Simulation summary

formula	system	functional	remark	harmonic wavenumber [cm-1]
α-cristobalite SiO2(101) with 4.9 single silanols per nm²	band of the bend of OH bonded to Si and Y (one mode per cell) at the reacting site after the step Y-O-H* + HfCl4 → Y-O-HfCl3* + HCl (earlier: YCp3 binds at O-H and loses Cp as CpH, then H2O replaces the grafted group's Cp with OH, releasing CpH (twice)), 1.6 nm² cell	rev-vdW-DF2	such values missed their lab check in r2SCAN+rVV10; one OH had gained or lost an atom beforehand, which the equation doesn't show; the product may have lower forms	965